Calculated properties

[r2SCAN and HSE06] RuInSr2O6 (space group P21/c, No. 14): largest ωLO among the polar modes = 739 cm^-1
[r2SCAN and PBEsol+U] Cu2LuO4 (space group C2/c, No. 15): largest ωLO among the polar modes = 664 cm^-1
[r2SCAN+U and HSE06] Ba6Mn5O15 (space group R32): largest ωLO among the polar modes = 692 cm^-1
[r2SCAN and r2SCAN+rVV10] GaNaK2P2 (space group Ibam, No. 72): largest ωLO among the polar modes = 322 cm^-1
[r2SCAN and r2SCAN+rVV10] InTeSe (space group P21/c, No. 14): largest ωLO among the polar modes = 198 cm^-1
[r2SCAN and r2SCAN+rVV10] rubidium arsenide (space group P63/mmc, No. 194): largest ωLO among the polar modes = 124 cm^-1
[r2SCAN+rVV10 and HSE06] CaMnTe2 (space group P-3m1): largest ωLO among the polar modes = 251 cm^-1
[r2SCAN] NbTiSbO6 (space group P-1, No. 2): largest ωLO among the polar modes = 896 cm^-1
[r2SCAN] Li3Sr2TaN4 (space group Pnnm): largest ωLO among the polar modes = 823 cm^-1
[r2SCAN and r2SCAN+rVV10] rubidium tetrachlorozincate (space group Pnma, No. 62): largest ωLO among the polar modes = 328 cm^-1
[r2SCAN] α-lanthanum disulfide (space group P21/c, No. 14): largest ωLO among the polar modes = 298 cm^-1
[r2SCAN] wurtz-stannite CdCu2SiS4: largest ωLO among the polar modes = 537 cm^-1
[r2SCAN] Zn4MgSe5 (space group P3m1, No. 156): largest ωLO among the polar modes = 341 cm^-1
[r2SCAN and HSE06] MgP3O9 (space group Cc, No. 9): largest ωLO among the polar modes = 1333 cm^-1
[r2SCAN and r2SCAN+rVV10] WCs2Se4 (space group Pnma, No. 62): largest ωLO among the polar modes = 328 cm^-1
[r2SCAN] TlRbO2 (space group R-3m, No. 166): largest ωLO among the polar modes = 430 cm^-1
[r2SCAN] Zn3GeTe2F6 (space group C2, No. 5): largest ωLO among the polar modes = 663 cm^-1
[r2SCAN] Ti4CaO9 (space group P4/n, No. 85): largest ωLO among the polar modes = 1035 cm^-1
[r2SCAN] Al2Y6SiS14 (space group P3, No. 143): largest ωLO among the polar modes = 551 cm^-1
[r2SCAN and r2SCAN+rVV10] Ba2ScAlS5 (space group Cmc21): largest ωLO among the polar modes = 509 cm^-1
[r2SCAN] glycine sodium nitrate (space group Cc, No. 9): largest ωLO among the polar modes = 3428 cm^-1
[r2SCAN and r2SCAN+rVV10] Al3AgAs2Te2 (space group P-4m2, No. 115): largest ωLO among the polar modes = 381 cm^-1
[r2SCAN and r2SCAN+rVV10] In2AgSbTe2 (space group Cmc21, No. 36): largest ωLO among the polar modes = 195 cm^-1
[r2SCAN and r2SCAN+rVV10] HgAs2 (space group P-3m1, No. 164): largest ωLO among the polar modes = 44 cm^-1
[r2SCAN and r2SCAN+rVV10] Sr3Ca5Te8 (space group R-3m): largest ωLO among the polar modes = 219 cm^-1
[r2SCAN] Bi2CaO6 (space group P-31m, No. 162): largest ωLO among the polar modes = 595 cm^-1
[r2SCAN] pyrite iron disulphide (space group Pa-3, No. 205): largest ωLO among the polar modes = 440 cm^-1
[r2SCAN] CaIn2SnO6 (space group R3): largest ωLO among the polar modes = 633 cm^-1
[r2SCAN+U+rVV10 and HSE06] CH2CoO3 (space group R-3, No. 148): largest ωLO among the polar modes = 3644 cm^-1
[r2SCAN] antifluorite dimagnesium carbide: largest ωLO among the polar modes = 580 cm^-1
[r2SCAN] thortveitite-type zinc pyrovanadate: largest ωLO among the polar modes = 1010 cm^-1
[r2SCAN and r2SCAN+rVV10] Sr4GeP4 (space group P42/nmc, No. 137): largest ωLO among the polar modes = 352 cm^-1